We ran PBE0-D3(BJ) on the gas-phase reaction RhHI2 → RhI + HI (remark: not checked against measurements; the saddle lies below the separated products; a ground state's spin is unsure; the products need a change of spin) and found that its enthalpy of activation at 298 K (one step) is 114.8 kJ mol⁻¹ and its entropy of activation at 298 K and 1 bar (one step) is 17 J/(mol K).
When the gas-phase reaction InCl2(NHiPr) → InCl2(NH2) + propene is calculated with PBE0-D3(BJ) (remark: not checked against measurements), the enthalpy of activation at 298 K (one step) is 251.6 kJ mol⁻¹ and the entropy of activation at 298 K and 1 bar (one step) is 1 J/(mol K).
When the gas-phase protolysis WOCl4 + HCOOH → WO(HCOO)Cl3 + HCl is calculated with CCSD(T)//ωB97X-D3(BJ) (remark: the same calculation in ωB97M-V missed its lab check on activation energies; its basis overbinds saddles with such heavy atoms, so the barrier is probably too low), the activation enthalpy at 298 K relative to the separated reactants on the singlet surface is -12.6 kJ mol⁻¹.
We ran PBE0-D3(BJ) on the gas-phase reaction Al(CH3CH(CH2)CH3)Br2 → Al(CH3)Br2 + CH3CHCH2 (remark: the same calculation in ωB97M-V missed its lab check on main-group barriers) and found that its activation enthalpy at 298 K (one step) is 143.4 kJ mol⁻¹ and its activation entropy at 298 K and 1 bar (one step) is -13 J/(mol K).
We ran r2SCAN-D4//PBE0-D3(BJ) on the gas-phase reaction SiH3(NiPr2) + HF → SiH3F + HNiPr2 (remark: not checked against measurements; the barrier from the reactants' complex may be much higher) and found that its enthalpy of activation at 298 K (one step, relative to separated reactants) is -4.1 kJ mol⁻¹.
When the gas-phase reaction Y(NEtMe)3 → YH(NEtMe)2 + MeN=CHMe is calculated with CCSD(T)//PBE0-D3(BJ) (remark: not checked against measurements; the saddle lies below the separated products), the enthalpy of activation at 298 K (one step) is 85.5 kJ mol⁻¹.
When the gas-phase reaction SiF2(CH3)2 → SiF(CH2)(CH3) + HF is calculated with CCSD(T)//PBE0-D3(BJ) (remark: the same calculation in ωB97M-V missed its lab check on main-group barriers; the saddle lies below the separated products), the activation enthalpy at 298 K (one step) is 374.1 kJ mol⁻¹.
When the gas-phase addition WO2Cl2 + CH3OH → WO(CH3O)(OH)Cl2 is calculated with PBE0-D3(BJ)//ωB97X-D3(BJ) (remark: not checked against measurements), the activation enthalpy at 298 K relative to the separated reactants on the singlet surface is 29.9 kJ mol⁻¹.
We ran PW6B95-D3(BJ)//ωB97X-D3(BJ) on the insertion reaction SiHCl3 + SiF2 → SiHF2SiCl3 in the gas phase (remark: the same calculation in ωB97M-V missed its lab check on activation energies) and found that its activation enthalpy at 298 K relative to the separated reactants on the singlet surface is 107.7 kJ mol⁻¹.
When the gas-phase reaction SiFI3 → SiFI + I2 is calculated with optB88-vdW//PBE0-D3(BJ) (remark: the same calculation in ωB97M-V missed its lab check on main-group barriers), the activation enthalpy at 298 K (one step) is 263.3 kJ mol⁻¹.
When the gas-phase reaction Al(iPr-amd)I2 → AlHI2 + CH3CH(CH3)NC(CH3)NC(CH3)CH3 (iPr-amd: N,N'-diisopropylacetamidinate) is calculated with RPBE//PBE0-D3(BJ) (remark: the same calculation in ωB97M-V missed its lab check on main-group barriers; the saddle lies below the separated products; a bond opens before this saddle, over an unknown barrier), the activation enthalpy at 298 K (one step) is 173.2 kJ mol⁻¹.
We ran PBE0-D3(BJ)//ωB97X-D3(BJ) on the gas-phase ligand exchange Ga(CH3)3 + SiCl4 → Ga(CH3)2Cl + SiCl3CH3 (remark: not checked against measurements) and found that its activation enthalpy at 298 K relative to the separated reactants on the singlet surface is 95.0 kJ mol⁻¹.
We ran PBE0-D3(BJ)//ωB97X-D3(BJ) on the gas-phase reaction HF + SiH3OSiOSiH3 → SiHF(OSiH3)2 (second reactant: a molecular model of a twofold Si, which is a silylene; surface modeled: silica) (remark: not checked against measurements) and found that its activation enthalpy at 298 K relative to the separated reactants on the singlet surface is 51.6 kJ mol⁻¹.
When the gas-phase reaction WMe6 + H2O → WMe5(OH) + CH4 is calculated with PBE0-D3(BJ) (remark: not checked against measurements; the barrier from the reactants' complex may be much higher), the enthalpy of activation at 298 K (one step, relative to separated reactants) is 40.3 kJ mol⁻¹ and the ΔS‡ (298 K, 1 bar), one step, relative to separated reactants is -169 J/(mol K).
When the gas-phase reaction Cu(NEtMe) → CuH + MeN=CHMe is calculated with ωB97M-V//PBE0-D3(BJ) (remark: not checked against measurements), the enthalpy of activation at 298 K (one step) is 130.5 kJ mol⁻¹, the one-step activation free energy at 298 K and 1 bar is 131 kJ mol⁻¹, the one-step activation free energy at 500 K and 1 bar is 132 kJ mol⁻¹ and the one-step activation free energy at 700 K and 1 bar is 132 kJ mol⁻¹.
When the gas-phase reaction BEt3 + HF → BEt2F + C2H6 is calculated with CCSD(T)//PBE0-D3(BJ) (remark: not checked against measurements; the barrier from the reactants' complex may be much higher), the enthalpy of activation at 298 K (one step, relative to separated reactants) is 80.6 kJ mol⁻¹.
We ran ωB97M(2)//ωB97M-V on the gas-phase reaction RuCpEt(CO)2 + NH3 → RuEt(NH2)(CO)2 + CpH (remark: not checked against measurements; the saddle lies below the separated products; the barrier from the reactants' complex may be much higher) and found that its enthalpy of activation at 298 K (one step, relative to separated reactants) is 179.8 kJ mol⁻¹.
We ran ωB97M(2)//PBE0-D3(BJ) on the gas-phase reaction B(NEt2)3 + HF → BF(NEt2)2 + HNEt2 (remark: not checked against measurements; the barrier from the reactants' complex may be much higher) and found that its enthalpy of activation at 298 K (one step, relative to separated reactants) is 39.8 kJ mol⁻¹.
We ran ωB97M-V//PBE0-D3(BJ) on the gas-phase reaction SiH3Me → SiHMe + H2 (remark: this method missed its lab check) and found that its enthalpy of activation at 298 K (one step) is 253.5 kJ mol⁻¹, its one-step activation free energy at 298 K and 1 bar is 248 kJ mol⁻¹, its one-step activation free energy at 500 K and 1 bar is 245 kJ mol⁻¹ and its one-step activation free energy at 700 K and 1 bar is 242 kJ mol⁻¹.
We ran ωB97M(2)//PBE0-D3(BJ) on the gas-phase reaction Al(CH3CH(CH2)CH3)2(dmap) → AlH(CH3CH(CH2)CH3)(dmap) + CH3C(CH2)CH3 (dmap: 1-dimethylamino-2-propoxide) (remark: the same calculation in ωB97M-V missed its lab check on main-group barriers) and found that its activation enthalpy at 298 K (one step) is 176.1 kJ mol⁻¹.
When HfF4 + SiH2Cl2 → Hf(SiHCl2)F3 + HF (silylation, gas phase) is calculated with CCSD(T)//ωB97X-D3(BJ) (remark: not checked against measurements; the saddle lies below the separated products; its basis overbinds saddles with such heavy atoms, so the barrier is probably too low), the activation enthalpy at 298 K relative to the separated reactants on the singlet surface is 201.9 kJ mol⁻¹.
We ran r2SCAN-D4//PBE0-D3(BJ) on the gas-phase reaction SnH3Me → SnH2 + CH4 (remark: not checked against measurements) and found that its enthalpy of activation at 298 K (one step) is 210.1 kJ mol⁻¹.
We ran rev-vdW-DF2//PBE0-D3(BJ) on the gas-phase reaction Al(CH2CHCH2)(N(CH3)2)2 → Al(N(CH3)2) + CH3N(CH3)CH2CHCH2 (remark: the same calculation in ωB97M-V missed its lab check on main-group barriers; the saddle lies below the separated products) and found that its activation enthalpy at 298 K (one step) is 149.7 kJ mol⁻¹.
We ran PBE0-D3(BJ)//ωB97X-D3(BJ) on the homogeneous gas-phase protolytic reaction between Zn(CH3)2 and N2H4 producing Zn(NH2NH)(CH3) and CH4 (remark: the same calculation in ωB97M-V missed its lab check on activation energies) and found that its activation enthalpy at 298 K relative to the separated reactants on the singlet surface is 93.2 kJ mol⁻¹.
When the gas-phase reaction MoCpEt(CO)3 + SiH4 → MoCpH(CO)3 + SiH3Et is calculated with ωB97M-V//PBE0-D3(BJ) (remark: not checked against measurements; oxidative addition wasn't searched), the enthalpy of activation at 298 K (one step, relative to separated reactants) is 279.1 kJ mol⁻¹, the single-step activation free energy from separated reactants at 298 K and 1 bar is 321 kJ mol⁻¹, the single-step activation free energy from separated reactants at 500 K and 1 bar is 351 kJ mol⁻¹ and the single-step activation free energy from separated reactants at 700 K and 1 bar is 380 kJ mol⁻¹.
We ran r2SCAN-D4//PBE0-D3(BJ) on the gas-phase reaction BH2(nPr) → BH + C3H8 (remark: not checked against measurements; the saddle lies below the separated products) and found that its enthalpy of activation at 298 K (one step) is 371.9 kJ mol⁻¹.
When gas-phase abstraction from WOF4 by CH3 to form WOF3 and CH3F is calculated with ωB97M-V//ωB97X-D3(BJ) (remark: this method missed its lab check on activation energies; strong spin-orbit coupling is left out), the enthalpic barrier at 298 K from infinitely separated reactants along the doublet reaction path is 94.2 kJ mol⁻¹.
When the gas-phase reaction Mg(vinyl)2 → MgH(vinyl) + C2H2 is calculated with ωB97M(2)//PBE0-D3(BJ) (remark: not checked against measurements), the enthalpy of activation at 298 K (one step) is 193.5 kJ mol⁻¹.
We ran PBE0-D3(BJ) on the gas-phase reaction BH2(OtBu) → BH2(OH) + Me2C=CH2 (remark: not checked against measurements) and found that its enthalpy of activation at 298 K (one step) is 219.3 kJ mol⁻¹ and its entropy of activation at 298 K and 1 bar (one step) is 21 J/(mol K).
We ran r2SCAN-D4//PBE0-D3(BJ) on the gas-phase reaction Zn(C2H5)(acac) → ZnH(acac) + C2H4 (acac: acetylacetonate) (remark: the same calculation in ωB97M-V missed its lab check on main-group barriers) and found that its activation enthalpy at 298 K (one step) is 182.1 kJ mol⁻¹.
We ran ωB97M-V//PBE0-D3(BJ) on the gas-phase reaction SiH3(NHiPr) → SiH4 + HN=CMe2 (remark: not checked against measurements) and found that its enthalpy of activation at 298 K (one step) is 299.4 kJ mol⁻¹, its one-step activation free energy at 298 K and 1 bar is 303 kJ mol⁻¹, its one-step activation free energy at 500 K and 1 bar is 304 kJ mol⁻¹ and its one-step activation free energy at 700 K and 1 bar is 306 kJ mol⁻¹.
We ran ωB97M(2)//PBE0-D3(BJ) on the gas-phase reaction Ge(OMe)4 + NH3 → Ge(NH2)(OMe)3 + MeOH (remark: not checked against measurements; the barrier from the reactants' complex may be much higher) and found that its enthalpy of activation at 298 K (one step, relative to separated reactants) is 72.0 kJ mol⁻¹.